First-principles data

Ge-substituted wurtzite Zn₀.₆₇Mg₀.₃₃O (cation-site fraction 2.08%) with compensating cation vacancies (cation-site fraction 2.08%) (0 GPa, Zn₃₀Mg₁₆GeO₄₈ quasirandom supercell, single configuration) was studied in r2SCAN+rVV10, where its mean Bader charge of Zn equals 1.28 e, its mean Bader charge of Mg equals 1.74 e, its mean Bader charge of Ge equals 2.42 e and its mean Bader charge of O equals -1.43 e.

polar orthorhombic (Pca21) ZrO2 with Ca on 3.12% of the cation sites and Nb on 6.25% of the cation sites (stress-free, one quasi-random Zr29Nb2CaO64 cell, single domain, axis 1 the long one and 3 along the polarization as counted from fluorite) was studied in r2SCAN+rVV10 (remark: not checked against measurements), where its elastic constant C11 equals 360 GPa, its elastic constant C22 equals 376 GPa, its elastic constant C33 equals 363 GPa, its elastic constant C23 equals 122 GPa, its elastic constant C13 equals 105 GPa and its elastic constant C12 equals 139 GPa.

Within optB88-vdW//rev-vdW-DF2, Ti(C2H4)F3 adsorbed on Al-terminated γ-TiAl(110) (remark: the same calculation in rev-vdW-DF2 missed its lab check) is found to have a formation energy (against Ti(s), CH4(g), HF(g) and H2(g)) of -4.91 eV.

The extrinsic stacking fault on (111) in Rh (Fm-3m) was studied in r2SCAN meta-GGA (remark: not checked against measurements), where its fault energy equals 236 mJ/m² and its fault energy before relaxation equals 239 mJ/m².

One H2O molecule in amorphous Ga2O3 (at one cell's bottleneck, centred 1.86 Å from the nearest atom of the undisturbed glass, closest contact H to O 1.37 Å) was studied in r2SCAN on r2SCAN+rVV10 geometries (remark: not checked against measurements; a learned potential made the glass; for the intact gas, which may also react with the glass; the gas reacts beyond the saddle; one of the path's saddles is unconfirmed, so the barrier may be too low; a lower site may be missing), where its barrier to diffusion (highest point of the easiest path through the glass, relative to the lowest site) equals 2.62 eV.

Ir adatom on Ir(1 ML)/Cu(111), pseudomorphic was studied in r2SCAN+rVV10 (remark: this method missed its lab check on metal adatoms; the adatom is partly embedded, or the surface buckles under it; the added element's arrangement is assumed), where its adsorption energy from the free atom (negative if bound) equals -5.837 eV.

Within optB88-vdW//r2SCAN+rVV10, the reaction O-H* + Ru(EtCp)(dmpd) → O-Ru(EtCp)* + Hdmpd (Ru(EtCp)(dmpd) = (2,4-dimethylpentadienyl)(ethylcyclopentadienyl)ruthenium) on a-SiO₂ with a surface OH coverage of 4.1 per nm² (1.45 nm² supercell) (remark: r2SCAN+rVV10 missed its lab check on barriers; an approximate top, which may be no true saddle; one patch of a glass that a learned potential made; the slab has a lower form) is found to have an activation barrier (from the adsorbed state) of 0.61 eV and a transition-state energy (relative to the separated reactants) of -0.83 eV.

Within scalar-relativistic LDA, a two-atom system of uncharged Ge and Cd in free space (lowest potential curve found, separated-atom asymptote set to zero) (remark: not checked against measurements) is found to have an interaction energy (0.8 Å apart) of 440.2 eV, an interaction energy (0.9 Å apart) of 277.1 eV, an interaction energy (1 Å apart) of 172.3 eV, an interaction energy (1.1 Å apart) of 106.8 eV, an interaction energy (1.2 Å apart) of 66.70 eV and an interaction energy (1.3 Å apart) of 42.06 eV.

Within rev-vdW-DF2//r2SCAN+rVV10, the reaction W(CO)5* → W(CO)4* + CO* (further dissociation; following W(CO)6 → W(CO)5* + CO*; the grafted W is bonded to three Ir of the surface) on adsorbate-free Ir(111) (1.02 nm² surface cell) (remark: not checked against measurements) is found to have a reaction energy of -0.38 eV and a reaction energy (to the product, at the best site found) of -0.61 eV.

Within HSE06 hybrid DFT, one N atom replacing one O atom in amorphous Ga-Zn oxide (Ga:Zn atomic ratio 1:5) (O site whose first shell was Zn at 1.90, 1.95, 1.99 and 2.06 Å, electron chemical potential at the CBM, atomic chemical potentials set by ½N₂ and ½O₂) (remark: a learned potential made the glass; not checked against measurements, and a related check on crystals missed; a single hole may be bound too weakly; one site in one model) is found to have a formation energy (charge 0) of 4.59 eV.

Within r2SCAN meta-GGA, an O atom (bonded to 1 In, 1 Ga and 2 Zn; 2.97 Å from the defect) at an O vacancy holding one H (charge -1; as H on metal; the missing O was bonded to 3 In and 1 Ga; nearest metals Ga at 1.5 Å, Zn at 1.9 Å, Ga at 2.2 Å, Zn at 3.2 Å and Ga at 3.3 Å) in non-crystalline InGaZnO₄ (remark: not checked against measurements; a learned potential made the glass; metals trap two of the electrons, and in HSE06 such forms are almost never as stable as charge +1; without the cell's charged background, about 0.2 eV higher per unit of positive charge; with the core hole its sign may differ) is found to have an initial-state O 1s binding-energy shift (relative to its element's mean in the defect-free film) of 0.11 eV and an initial-state O 1s binding-energy shift (relative to the same atom without the defect) of 0.08 eV.

Within r2SCAN meta-GGA, Ga,Ta-codoped polar orthorhombic ZrO₂ (Pca2₁) with 3.12% Ga and 3.12% Ta on the cation sites (zero external stress, single Zr₃₀GaTaO₆₄ SQS cell, lowest-lying free (unconstrained) switching path found, 32-f.u. cell) (remark: not checked against measurements) is found to have a switching barrier of 20.1 meV per formula unit.

a two-atom system of uncharged As and Kr in free space (lowest-energy electronic solution found, head-on encounter, energy as E_CM) was studied in scalar-relativistic LDA (remark: not checked against measurements), where its distance of closest approach (at 1000 eV) equals 0.612 Å and its distance of closest approach (at 3000 eV) equals 0.4265 Å.

the second transition state in the aqueous cleavage of the In-N bond of In(OH)2(H2O)-NHIn(OH)2(H2O) (a cluster model of InN) by F⁻ (3 further explicit waters, etchant at 1 mol/L, a path on which the metal first binds the new group; at this point: In-N breaks) was studied in ωB97M-V/SMD//B3LYP-D4, where its In-N Wiberg bond order (bond to the leaving group) equals 0.09, its intrinsic atomic orbital charge on the central In equals 1.58 e and its intrinsic atomic orbital charge on the leaving N equals -1.03 e.

Within ωB97M-V//ωB97X-D3(BJ), gaseous NiCl2(NCMe)⁺ (doublet, cation of: (acetonitrile)dichloronickel) (remark: spin-contaminated) is found to have an electronic energy of the quartet relative to the doublet of 0.21 eV.

The reaction RuCpEt(CO)2 → C9H9O2Ru* + H* (by C-H scission; RuCpEt(CO)2 = dicarbonyl(cyclopentadienyl)(ethyl)ruthenium) on clean C54-TiSi₂(001) (1.57 nm² supercell) was studied in r2SCAN+rVV10 (remark: this method missed its lab check on barriers; the slab has a lower form), where its transition-state energy (relative to the separated reactants) equals -1.97 eV.

Within PBEsol ΔSCF on r2SCAN+rVV10 geometries, a C atom (bonded to 2 F, and to 2 Ru of the surface) of intact adsorbed CF2 on clean (0001) surface of ruthenium (areal coverage of 0.99 per square nanometer) (remark: its lab check passed, but had no case like this) is found to have a core-level C 1s binding energy (from the Fermi level, calibrated to one measured line) of 286.71 eV.

gaseous MoO(NMe2) (name: (dimethylamido)oxomolybdenum) was studied in ωB97X-D3(BJ), where its zero-point energy equals 2.312 eV.

Within LC-ωPBE-D3(BJ)/SMD//B3LYP-D4, HBr-mediated Ge–O bond scission in the GeO₂ model cluster Ge(OH)₃-OGe(OH)₃ in water (associative mechanism, 3 additional explicit waters, preformed etchant complex at 1 mol/L) (remark: this method missed its lab check; in ωB97M-V/SMD it lies below a neighboring minimum, so is no barrier from that side) is found to have a Gibbs energy of the second transition state relative to the separated reactants (H transfer, 25 °C) of 23.6 kJ/mol.

the reaction SiHCl* → SiH* + Cl* on Ni-terminated δ-Ni2Si(100) (axes b < a < c) was studied in RPBE//rev-vdW-DF2, where its activation barrier from the adsorbed reactant equals 0.37 eV.

Within DFT-LDA, monolayer GeSe (SnS type) (under +2% biaxial strain, homogeneous polarization switching with fixed lattice constants) (remark: not checked against measurements) is found to have a switching barrier of 31.99 meV per 4-atom cell.

the gas-phase electron–SiI₃ collision process yielding the SiI₂⁺ fragment ion, a neutral I atom and 2 free electrons was studied in r2SCAN-D4//ωB97X-D3(BJ) (remark: not checked against measurements), where its thermochemical threshold energy at 0 K equals 10.27 eV.

Within LAK on r2SCAN geometries, an O atom (neighbours Zn at 1.95 Å (which has 4 O), In at 2.10 Å (6 O), In at 2.14 Å (6 O); H at 2.27 Å; 2.27 Å from the defect) at interstitial H (charge 0; as H on metal; nearest metals Zn at 1.8 Å, Zn at 1.9 Å, Zn at 2.4 Å, In at 2.6 Å and In at 2.9 Å) in amorphous oxide of In and Zn in the atomic ratio 2:1 (remark: a learned potential made the glass; the structure isn't a minimum in HSE06; this form is never the stable one in HSE06) is found to have a net s spin on the atom (in its PAW sphere) of 0.006 electrons and a net p spin on the atom (in its PAW sphere) of 0.168 electrons.

Within ωB97X-D3(BJ), gaseous TiMeF3⁻ (doublet, anion of: trifluoro(methyl)titanium) is found to have a Ti-C distance of 2.165 Å, a shortest Ti-F distance (center to ligand) of 1.861 Å, a longest Ti-F distance (center to ligand) of 1.882 Å, a smallest C-Ti-F angle of 102 degrees, a largest C-Ti-F angle of 115 degrees and a smallest F-Ti-F angle of 106 degrees.

The reaction H(g) + CH3* → CH2* + H2(g) (abstraction by a radical) at a surface C atom on otherwise H-covered diamond(111) (a neighbouring C bears H, 0.88 nm² cell) was studied in r2SCAN+rVV10, where its Bader charge of the reacting C atom at the transition state equals -0.08 e.

Within RPBE//r2SCAN+rVV10, the reaction SiH4(g) → SiH3* + H* (dissociative adsorption) at two neighbouring rebonded atoms at a step's foot (bare Si and bare Si) on clean vicinal Si(001)-2×1 with rebonded SB steps (4.73 nm² surface cell) (remark: r2SCAN+rVV10 missed its lab check on barriers; the steps were kept buckled, though a level form with spins is lower in some methods) is found to have an activation barrier (from the adsorbed state) of 0.10 eV and a transition-state energy (relative to the separated reactants) of 0.13 eV.

the aqueous conversion of [Zn(C2HO4)(H2O)4]⁺ (octahedral, singlet, ligand bound by 2 carboxyl O, protonated at carboxyl O) to [Zn(C2HO4)(H2O)3]⁺ (trigonal bipyramidal, singlet, ligand bound by 2 carboxyl O, protonated at carboxyl O) (balanced by liquid water; ligand, in any protonation state: oxalate) was studied in r2SCAN-D4/SMD//B3LYP-D4 with no outer waters (remark: not checked against measurements), where its standard Gibbs energy change at 25 °C equals 14.4 kJ/mol.

Within HSE06-D3(BJ)//r2SCAN+rVV10, the reaction Ga(hfac)* + F* + Hhfac(g) → Ga(hfac)2* + HF(g) at a top Ga atom (originally bonded to 5 F) on GaF₃(01-12), fivefold site (2.01 nm² surface cell) (remark: not checked against measurements; a state may be metastable) is found to have a reaction energy of the ligand's uptake of 0.89 eV.

Within r2SCAN+rVV10, 6.25 cat.% Sr-doped tetragonal (P42/nmc) HfO₂ with charge-compensating vacancies on 3.12% of the oxygen sites and the dopants filling consecutive cation planes perpendicular to the c axis of the polar phase (variable-cell relaxation to zero stress, Hf₃₀Sr₂O₆₂ supercell) (remark: the tetragonal cell is distorted, and is tetragonal only on average) is found to have a density of 10.109 g/cm³ and an effective polar phonon frequency of 248 cm-1.

the aqueous cleavage of the Si-O bond of Si(OH)3-OAl(OH)3⁻ (a cluster model of a silicate of Al) by H3PO4 (extra explicit waters: 3, etchant: 1 M, mechanism: associative) was studied in r2SCAN-D4/SMD//B3LYP-D4 (remark: this method missed its lab check; includes the metal's uptake of water; the metal may hold too few waters; forms with a further bridge, which can be much lower, were left out), where its Gibbs energy of the product complex relative to the separated reactants (25 °C) equals -18.5 kJ/mol.

Within r2SCAN+rVV10, the reaction P(SiH3)3(g) + Cl* → P(SiH3)2* + SiH3Cl(g) (exchange with a surface group; the two bonds swap partners) at a surface Ge atom next to Si on Cl-terminated Si(001)-(2×1) (2.36 nm² surface cell) (remark: not checked against measurements) is found to have an adsorption energy before reaction (negative if bound) of -0.31 eV, a reaction energy (from the separated reactants to the separated products) of -0.27 eV and a reaction energy (from the separated reactants to the adsorbed products, before desorption) of 0.03 eV.

a stack of monoclinic ZrO2(010) between TiN(001) electrodes with 5.5 more O per nm² (heterointerface 2) was studied in LAK (remark: one small model of the interface; the same calculation in HSE06 failed its lab check), where its electron barrier from the Fermi level to the oxide's CBM equals 1.55 eV.